First-principles data

ωB97X-D3(BJ) run on transition state of the gas-phase ligand exchange Ni(CH2CHCH2)Cp + BH3 → NiHCp + BH2CH2CHCH2, singlet path, step 1 of 2 finished: Ni–C distance (bond broken in the reaction) = 1.94 Å, MBO of the Ni–C bond that breaks in the reaction = 1.81, B–H distance (bond broken in the reaction) = 1.21 Å, MBO of the B–H bond that breaks in the reaction = 0.86, Ni-H internuclear distance for the bond formed in going from reactants to products = 2.16 Å, bond order (Mayer) of the Ni–H bond formed on going from reactants to products = 0.11
ωB97X-D3(BJ) run on gaseous Ni(CO)2(N2), name: dicarbonyl(dinitrogen)nickel finished: Ni(center)–C(ligand) distance = 1.789 Å, Ni(center)–N(ligand) distance = 1.893 Å, C-Ni-C bond angle = 120 deg, bond angle ∠(C–Ni–N) = 120 deg
ωB97X-D3(BJ) run on intermediate of the gas-phase ligand exchange NiCp2 + Al(CH3)3 → Ni(CH3)Cp + Al(CH3)2Cp, triplet, with both the old and the new bonds finished: Ni–C distance (bond broken in the reaction) = 2.31 Å, MBO of the Ni–C bond that breaks in the reaction = 0.83, Al–C distance (bond broken in the reaction) = 2.08 Å, MBO of the Al–C bond that breaks in the reaction = 0.65, Ni-C internuclear distance for the bond formed in going from reactants to products = 2.17 Å, bond order (Mayer) of the Ni–C bond formed on going from reactants to products = 0.52
ωB97X-D3(BJ) run on intermediate in the gas-phase ligand-exchange reaction Ni(CH2CHCH2)2 + AlCl3 → Ni(CH2CHCH2)Cl + Al(CH2CHCH2)Cl2, singlet, with both the old and the new bonds finished: Ni–C distance (bond broken in the reaction) = 2.11 Å, MBO of the Ni–C bond that breaks in the reaction = 0.86, Al–Cl distance (bond broken in the reaction) = 2.24 Å, MBO of the Al–Cl bond that breaks in the reaction = 0.71, Ni-Cl internuclear distance for the bond formed in going from reactants to products = 2.26 Å, bond order (Mayer) of the Ni–Cl bond formed on going from reactants to products = 0.53
PBE0-D3(BJ) run on gaseous Ni(CO)3(NH3) finished: Ni-C bond distance, center to ligand = 1.779 Å, Ni-N bond distance, center to ligand = 2.103 Å, q(Ni) of the central atom, IAO = 0.63 e, Q_Bader of the central Ni = 0.50 e
ωB97X-D3(BJ) run on gaseous Ni(CO)2(SMe2)⁺, doublet, cation of: dicarbonyl(dimethyl sulfide)nickel finished: Ni(center)–C(ligand) distance = 1.938 Å, internuclear separation R(Ni–S) = 2.261 Å, C-Ni-C bond angle = 103 deg, minimum bond angle θ(C–Ni–S) = 108 deg, largest C–Ni–S bond angle = 149 deg
ωB97X-D3(BJ) run on gaseous Ni(CO)2, name: dicarbonylnickel finished: Ni(center)–C(ligand) distance = 1.774 Å, C-Ni-C bond angle = 145 deg
ωB97X-D3(BJ) run on the gas-phase ligand exchange Ni(CH2CHCH2)Cp + Zn(C2H5)2 → Ni(C2H5)Cp + Zn(CH2CHCH2)(C2H5) finished: Ni-C distance (new bond, first product) = 1.87 Å, Mayer bond order of the first product's new nickel–carbon bond = 0.89, q_Hirshfeld(Ni) in product 1 = 0.09 e, Zn–C internuclear separation for the new bond in the second-listed product = 1.96 Å, MBO(Zn–C) for the new bond in the second product = 1.02, Hirshfeld charge of the zinc atom in the second product = 0.49 e
ωB97X-D3(BJ) run on reactant complex of the gas-phase protolysis NiCp2 + HCOOH → Ni(HCOO)Cp + CpH, triplet finished: Ni–C distance (bond broken in the reaction) = 2.19 Å, MBO of the Ni–C bond that breaks in the reaction = 1.92, H–O distance (bond broken in the reaction) = 0.98 Å, MBO of the H–O bond that breaks in the reaction = 0.90, Ni-O internuclear distance for the bond formed in going from reactants to products = 3.71 Å, bond order (Mayer) of the Ni–O bond formed on going from reactants to products = 0.00
ωB97X-D3(BJ) run on transition state of the gas-phase ligand exchange Ni(CH2CHCH2)Cp + SiH2Cl2 → NiCpCl + SiH2ClCH2CHCH2, singlet path (remark: spin-contaminated) finished: breaking nickel–carbon bond distance = 2.08 Å, Ni-C Mayer bond order (breaking bond) = 0.65, breaking silicon–chlorine bond distance = 2.66 Å, Si-Cl Mayer bond order (breaking bond) = 0.27, length of the forming Ni–Cl bond = 2.19 Å, Mayer bond order (MBO) of the Ni–Cl bond being formed = 0.78